Calculated properties

formula  symmetry  theory  remark  ΔHf [eV/atom]
Zr4Mo2BN  P-3m1  LDA  doubtful: it includes the strain energy of another functional's geometry  -0.38
Y2ScAlO6  R-3  WC  doubtful: it includes the strain energy of another functional's geometry  -3.48
Ti2V2Ru3Co5  P63/mmc  PBE  -  -0.05
Hf2SSe2Te  P3m1  PET-MAD-S 1.6 (machine-learned potential)  doubtful: it includes the strain energy of another functional's geometry  -1.25
Pb4CGe3  Amm2  revPBE  doubtful: it includes the strain energy of another functional's geometry  0.62
ScIn2P2Sb  P-6m2  LDA  -  -0.02
NaTl3Li4S4  P-43m  LDA  -  -0.82
ordered InP0.25As0.75  Cm  r2SCAN  -  -0.39